Calculated properties

PBE+U run on filled skutterudite CeFe4P12 in Im-3, No. 204 finished: spin contribution to the Ce magnetic moment = 0.00 μ_B
LDA run on tetragonal cerium dicarbide finished: spin contribution to the Ce magnetic moment = 0.00 μ_B [measured: ordered moment = 1.74 μB (tetragonal, for Ce, 4.2 K)]
RPBE run on CeVO4 in I41/amd finished: spin contribution to the Ce magnetic moment = 0.82 μ_B
r2SCAN0 run on CePt in Cmcm finished: spin contribution to the Ce magnetic moment = 1.06 μ_B